At the PBEsol ΔSCF on r²SCAN+rVV10 geometries level, an N atom (in C9H27N3Sn; bonded to H, 2 C and Sn; donating an H bond to O) of reacted Sn(iPr)(NMe2)3 (turned into C9H27N3Sn (with H2 from the slab, on O)) on (101)-oriented α-cristobalite SiO2 with a single-silanol surface concentration of 4.9 × 10¹⁴ cm⁻² (coverage 0.61 per nm²) (remark: not checked against measurements; other products may be lower) shows a core-level N 1s binding-energy shift (relative to N bonded to 2 C and Sn in gaseous Sn(iPr)(NMe2)3) of 2.50 eV.
According to PBEsol ΔSCF on r²SCAN+rVV10 geometries, an N atom (bonded to H, 2 C and Zr) of intact adsorbed Zr(NMe2)4 on H-covered Ru(0001) (θ = 1 ML, fcc sites) (coverage 0.99 per nm²) (remark: not checked against measurements; partly dissociated, with a bond stretched by over 18%; a bond of the surface opens) has a core-level N 1s binding-energy shift (relative to N bonded to 2 C and Zr in gaseous Zr(NMe2)4, after adding the adsorbate-free surface's work function) of 1.26 eV.
At the r²SCAN ΔSCF level, an N atom (bonded to 4 Ti at 1.98 to 2.07 Å; 2.2 Å from the defect's centre; in the electrode's outer plane) at a Ti vacancy (in the electrode's outer plane) in a stack of amorphous HfO2 capacitor with TiN(001) electrodes and 5.2 excess O atoms per nm² (remark: atoms' shifts narrowly missed their lab check; one small model of the interface; the stack has a lower, rebuilt form; atoms move off their sites) shows a core-level N 1s binding-energy shift (relative to the same atom without the defect) of -0.49 eV.
At the r²SCAN ΔSCF level, a B_N center in hexagonal BN (at the measured lattice, charge -2, atom: N with 3 B at 1.42 to 1.55 Å, 2.8 Å from the defect) (remark: such values missed their lab check) shows a core-level N 1s binding-energy shift (relative to the perfect crystal) of -2.63 eV, an initial-state part of the N 1s shift (relative to the perfect crystal) of -2.43 eV and a final-state (screening) part of the N 1s shift (relative to the perfect crystal) of -0.20 eV.
At the HSE06 ΔSCF on r²SCAN+rVV10 geometries level, an N atom (bonded to C and N, and to Hf of the surface) of intact adsorbed 1,2,4-triazole on a-HfO2 with OH coverage of 6.7 nm⁻² (coverage 0.84 per nm²) (remark: not checked against measurements; one small patch, and a learned potential made the glass) shows a core-level N 1s binding-energy shift (relative to N bonded to C and N in gaseous triazole) of -0.65 eV.
According to PBEsol ΔSCF on r²SCAN geometries, a N_Al center in wurtzite AlN (charge 0, atom: N with 3 N at 1.54 to 1.57 Å, part of the defect) (remark: such values missed their lab check) has a core-level N 1s binding-energy shift (relative to the perfect crystal) of 4.44 eV.
According to PBEsol ΔSCF on HSE06 geometries, an N atom (bonded to 1 Si at 1.90 Å and 3 Ga at 1.97 to 2.12 Å; 5.1 Å from the defect's centre; 0.6 Å into the Al0.25Ga0.75N from the interface at the N face (000-1) of Al0.25Ga0.75N) at an N vacancy (charge +1; 1.4 Å into the amorphous Si3N4 from the interface at the N face (000-1) of Al0.25Ga0.75N) in a stack of Al0.25Ga0.75N with Si3N4 films on its polar faces (remark: atoms' shifts narrowly missed their lab check; one small model of the interface; atoms move off their sites) has a core-level N 1s binding-energy shift (relative to the same atom without the defect) of 1.58 eV, an initial-state part of the N 1s shift (relative to the same atom without the defect) of 1.66 eV and a final-state (screening) part of the N 1s shift (relative to the same atom without the defect) of -0.08 eV.
At the PBEsol ΔSCF on HSE06 geometries level, an N atom (bonded to 3 Si at 1.72 to 1.91 Å; 1.9 Å from the defect's centre; 5.0 Å into the amorphous Si3N4 from the interface) at a Si dangling bond (backed by three N) (charge -1; 6.9 Å into the amorphous Si3N4 from the interface) in a stack of Si3N4 with an overlayer of SiO2 (remark: atoms' shifts narrowly missed their lab check; one small model of the interface) shows a core-level N 1s binding-energy shift (relative to the mean line inside the amorphous Si3N4 without the defect) of -1.10 eV, an initial-state part of the N 1s shift (relative to the mean line inside the amorphous Si3N4 without the defect) of -0.78 eV and a final-state (screening) part of the N 1s shift (relative to the mean line inside the amorphous Si3N4 without the defect) of -0.32 eV.
At the HSE06 ΔSCF on r²SCAN geometries level, a nearest-neighbor Ti_Si–V_N pair in beta-Si3N4 (charge -1, on the N site with 3 Si at 1.73 Å, atom: N with 2 Si at 1.69 to 1.70 Å and 1 Ti at 1.96 Å, 2.0 Å from the defect) (remark: such values missed their lab check) shows a core-level N 1s binding-energy shift (relative to the same site in the perfect crystal) of -1.52 eV and a core-level N 1s binding-energy shift (relative to the mean over N's sites in the perfect crystal) of -1.42 eV.
At the RPBE ΔSCF on r²SCAN+rVV10 geometries level, an N atom (in C8H24N4Ta; bonded to 2 C and Ta; N-C 1.44 Å, N-Ta 2.06 Å) of reacted Ta(NMe2)5 (split into C8H24N4Ta (on Rh) and C2H6N (on Rh)) on bare Rh(111) (coverage 1.01 per nm²) (remark: not checked against measurements; other products may be lower; the hole is probably overscreened in this small cell; a charge-transfer final state, so the main line may lie higher) shows a core-level N 1s binding-energy shift (relative to N bonded to 2 C and Ta in gaseous Ta(NMe2)5, the mean over its unlike such atoms, after adding the adsorbate-free surface's work function) of 0.10 eV.
At the PBEsol ΔSCF on r²SCAN+rVV10 geometries level, an N atom (in C2H6N; bonded to 2 C, and to 2 Mo of the surface) of reacted Ta(NMe2)5 (split into C8H24N4Ta (on Mo and O) and C2H6N (on Mo)) on Mo(110), with half a layer of O in threefold hollows (2×1) (coverage 0.89 per nm²) (remark: not checked against measurements; other products may be lower) shows a core-level N 1s binding-energy shift (relative to N bonded to 2 C and Ta in gaseous Ta(NMe2)5, the mean over its unlike such atoms, after adding the adsorbate-free surface's work function) of 0.71 eV.
According to HSE06 ΔSCF on r²SCAN geometries, a nearest-neighbor Mg_Ga–V_N pair in hexagonal GaN (charge 0, atom: N with 3 Ga at 1.91 to 1.93 Å and 1 Mg at 2.00 Å, 2.0 Å from the defect) (remark: such values missed their lab check) has a core-level N 1s binding-energy shift (relative to the perfect crystal) of -0.62 eV.
At the HSE06 ΔSCF on r²SCAN+rVV10 geometries level, an N atom (bonded to 2 C and Hf, and to Zr of the surface; one of 2 alike) of intact adsorbed Hf(NMe2)4 on clean monoclinic ZrO2(-111) surface (coverage 0.75 per nm²) (remark: not checked against measurements) shows a core-level N 1s binding-energy shift (relative to N bonded to 2 C and Hf in gaseous Hf(NMe2)4) of -0.27 eV.
According to HSE06 ΔSCF, an N atom (bonded to 1 H at 1.00 Å and 3 Ga at 1.95 Å; bonded to the added H; 6.4 Å into the GaN from the interface at the N face (000-1) of GaN) at interstitial H (charge +1; 5.4 Å into the GaN from the interface at the N face (000-1) of GaN) in a stack of coherent epitaxial film of Al0.25Ga0.75N on the (0001) surface of GaN (remark: atoms' shifts narrowly missed their lab check; one small model of the interface; the alloy is an ordered stand-in) has a core-level N 1s binding-energy shift (relative to the same atom without the defect) of 1.27 eV.
According to PBEsol ΔSCF on r²SCAN+rVV10 geometries, an N atom (bonded to N, and to Ni of the surface) of intact adsorbed N2 on bare NiSi(010), in the setting Pnma, whose b is the shortest axis (coverage 0.89 per nm²) (remark: not checked against measurements; the thin slab distorts; the surface is metastable, as it has a lower form) has a core-level N 1s binding-energy shift (relative to N bonded to N in gaseous N2, after adding the adsorbate-free surface's work function) of -4.51 eV.
According to r²SCAN ΔSCF on r²SCAN+rVV10 geometries, an N atom (bonded to 3 C, and to W of the surface) of intact adsorbed NMe3 on bare W(110) slab (coverage 0.88 per nm²) (remark: not checked against measurements) has a core-level N 1s binding-energy shift (relative to N bonded to 3 C in gaseous NMe3, after adding the adsorbate-free surface's work function) of 0.48 eV, an initial-state part of the N 1s shift (relative to N bonded to 3 C in gaseous NMe3, after adding the adsorbate-free surface's work function) of 3.14 eV and a final-state (screening) part of the N 1s shift (relative to N bonded to 3 C in gaseous NMe3, after adding the adsorbate-free surface's work function) of -2.66 eV.
At the r²SCAN ΔSCF on HSE06 geometries level, an N atom (bonded to 4 Ga at 1.92 to 1.99 Å; 2.4 Å from the defect's centre; 6.0 Å into the GaN from the interface at the N face (000-1) of GaN) at interstitial H (charge -1; 4.6 Å into the GaN from the interface at the N face (000-1) of GaN) in a stack of GaN with SiO2 films on its polar faces (remark: atoms' shifts narrowly missed their lab check; one small model of the interface) shows a core-level N 1s binding-energy shift (relative to the same atom without the defect) of -0.53 eV.
At the PBEsol ΔSCF on r²SCAN geometries level, a nearest-neighbor N_O–V_O pair in Hf1 O4 Zr1 (Pc) (polar orthorhombic phase, Hf and Zr in alternate (001) planes, charge +3, on the O site with 2 Hf at 2.04 to 2.14 Å and 1 Zr at 2.17 Å and the O site with 2 Zr at 2.03 to 2.16 Å and 1 Hf at 2.13 Å, atom: N with 1 O at 1.51 Å, 2 Hf at 2.17 to 2.34 Å and 1 Zr at 2.19 Å, part of the defect) (remark: such values missed their lab check) shows a core-level N 1s binding-energy shift (relative to N on O's site at charge -1) of 3.27 eV.
According to RPBE ΔSCF on r²SCAN+rVV10 geometries, an N atom (bonded to N, and to Ir of the surface) of intact adsorbed N2 on (2×2)-O_fcc/Ir(111) at θ_O = 0.25 (coverage 0.98 per nm²) (remark: not checked against measurements) has a core-level N 1s binding-energy shift (relative to N bonded to N in gaseous N2, after adding the adsorbate-free surface's work function) of -3.81 eV.
At the PBEsol ΔSCF on HSE06 geometries level, an N atom (bonded to 3 Si at 1.74 to 1.79 Å; 2.6 Å from the defect's centre; 0.3 Å into the amorphous Si4O5N2 from the interface) at an O vacancy (charge 0; 2.7 Å into the amorphous Si4O5N2 from the interface) in a stack of Si4O5N2 on (001) silicon (remark: atoms' shifts narrowly missed their lab check; one small model of the interface) shows a core-level N 1s binding-energy shift (relative to the same atom without the defect) of 0.04 eV, an initial-state part of the N 1s shift (relative to the same atom without the defect) of 0.21 eV and a final-state (screening) part of the N 1s shift (relative to the same atom without the defect) of -0.17 eV.
According to HSE06 ΔSCF on r²SCAN+rVV10 geometries, an N atom (in C6H6N; bonded to H and C, and to 3 Mg of the surface; donating 2 H bonds to O) of the adsorbed product of the step OH* + aniline → NHPh* + H2O on hydroxylated MgO(111) surface with 13.1 bridging OH groups per nm² (coverage 1.09 per nm²) (remark: not checked against measurements; the product may have lower forms) has a core-level N 1s binding-energy shift (relative to N bonded to 2 H and C in gaseous aniline) of -5.21 eV.
At the HSE06 ΔSCF on r²SCAN+rVV10 geometries level, an N atom (bonded to 2 C and Ti, and to Ga of the surface) of intact adsorbed Ti(NMe2)4 on clean amorphous InGaZnO4 surface (coverage 0.86 per nm²) (remark: not checked against measurements; one small patch, and a learned potential made the glass; at best metastable, as a reacted form is lower) shows a core-level N 1s binding-energy shift (relative to N bonded to 2 C and Ti in gaseous Ti(NMe2)4) of 1.28 eV.
According to PBEsol ΔSCF on r²SCAN geometries, a nearest-neighbor N_O–H_i pair in cuprite Cu2O (charge 0, atom: N with 1 H at 1.05 Å and 4 Cu at 1.84 to 1.92 Å, part of the defect) (remark: such values missed their lab check) has a core-level N 1s binding-energy shift (relative to N on O's site at charge -1) of 1.90 eV.
According to PBEsol ΔSCF on r²SCAN+rVV10 geometries, an N atom (in F2N; bonded to 2 F, and to Ge of the surface) of reacted NF3 (split into F2N (on Ge) and F (on Ge)) on bare (100)-oriented germanium surface with asymmetric dimers in a primitive (2×2) pattern (coverage 0.78 per nm²) (remark: not checked against measurements; other products may be lower; less sure, as electrons probably drifted into a level that the hole pulls down) has a core-level N 1s binding-energy shift (relative to N bonded to 3 F in gaseous NF3) of -7.96 eV.
According to r²SCAN ΔSCF on r²SCAN+rVV10 geometries, an N atom (in C2H6N; bonded to 2 C, and to Al of the surface) of reacted Ta(NMe2)5 (split into C8H24N4Ta (on Al and O) and C2H6N (on Al)) on pristine α-Al2O3(0001) (coverage 0.73 per nm²) (remark: not checked against measurements; other products may be lower) has a core-level N 1s binding-energy shift (relative to N bonded to 2 C and Ta in gaseous Ta(NMe2)5, the mean over its unlike such atoms) of -0.85 eV, an initial-state part of the N 1s shift (relative to N bonded to 2 C and Ta in gaseous Ta(NMe2)5, the mean over its unlike such atoms) of -0.68 eV and a final-state (screening) part of the N 1s shift (relative to N bonded to 2 C and Ta in gaseous Ta(NMe2)5, the mean over its unlike such atoms) of -0.17 eV.
According to RPBE ΔSCF on r²SCAN+rVV10 geometries, an N atom (bonded to N, and to Ru of the surface) of intact adsorbed N2O on pristine RuAl(110) (coverage 1.00 per nm²) (remark: not checked against measurements; at best metastable, as a reacted form is lower) has a core-level N 1s binding-energy shift (relative to N bonded to N in gaseous N2O, after adding the adsorbate-free surface's work function) of -6.06 eV.
According to PBEsol ΔSCF on r²SCAN+rVV10 geometries, an N atom (in C9H24HfN3; bonded to 2 C and Hf) of the adsorbed product of the step Hf(NEtMe)4 → Hf(NEtMe)3* + NEtMe* on bare (10-10) facet of hexagonal wurtzite ZnO (coverage 0.75 per nm²) (remark: not checked against measurements; the product may have lower forms) has a core-level N 1s binding-energy shift (relative to N bonded to 2 C and Hf in gaseous Hf(NEtMe)4) of 0.04 eV.
At the r²SCAN ΔSCF level, a nearest-neighbor N_Si–C_i pair in c-Si (charge -1, atom: N with 3 Si at 1.76 to 1.78 Å, part of the defect) (remark: such values missed their lab check; one k-point can split like atoms by about 0.3 eV) shows a core-level N 1s binding-energy shift (relative to N on Si's site at charge -1) of -0.26 eV, an initial-state part of the N 1s shift (relative to N on Si's site at charge -1) of -0.50 eV and a final-state (screening) part of the N 1s shift (relative to N on Si's site at charge -1) of 0.24 eV.
At the r²SCAN ΔSCF on r²SCAN+rVV10 geometries level, an N atom (bonded to 3 Cu of the surface) of adsorbed atomic N on bare Cu(111) slab (coverage 1.14 per nm²) (remark: not checked against measurements) shows a core-level N 1s binding-energy shift (relative to N bonded to 3 H in gaseous NH3, after adding the adsorbate-free surface's work function) of -5.06 eV, an initial-state part of the N 1s shift (relative to N bonded to 3 H in gaseous NH3, after adding the adsorbate-free surface's work function) of 1.34 eV and a final-state (screening) part of the N 1s shift (relative to N bonded to 3 H in gaseous NH3, after adding the adsorbate-free surface's work function) of -6.40 eV.
At the PBEsol ΔSCF on HSE06 geometries level, an N atom (bonded to 1 Al at 1.91 Å and 3 Ga at 1.95 to 2.11 Å; 3.1 Å from the defect's centre; 6.2 Å into the Al0.25Ga0.75N from the interface at the N face (000-1) of Al0.25Ga0.75N) at an N vacancy (charge -1; 6.1 Å into the Al0.25Ga0.75N from the interface at the N face (000-1) of Al0.25Ga0.75N) in a stack of Al2O3 on Al0.25Ga0.75N(0001) (remark: atoms' shifts narrowly missed their lab check; one small model of the interface; the glass has partly ordered) shows a core-level N 1s binding-energy shift (relative to the same atom without the defect) of -0.43 eV, an initial-state part of the N 1s shift (relative to the same atom without the defect) of -0.24 eV and a final-state (screening) part of the N 1s shift (relative to the same atom without the defect) of -0.19 eV.
According to PBEsol ΔSCF on HSE06 geometries, an N atom (bonded to 2 Si at 1.69 to 1.72 Å and 1 Ga at 1.91 Å; 0.9 Å into the amorphous Si3N4 from the interface) in a stack of Si3N4-on-GaN heterostructure with (1-100) substrate orientation (remark: atoms' shifts narrowly missed their lab check; one small model of the interface; includes this model's interface dipole) has a core-level N 1s binding-energy shift (relative to the mean line inside the GaN) of -0.79 eV, an initial-state part of the N 1s shift (relative to the mean line inside the GaN) of -1.41 eV and a final-state (screening) part of the N 1s shift (relative to the mean line inside the GaN) of 0.62 eV.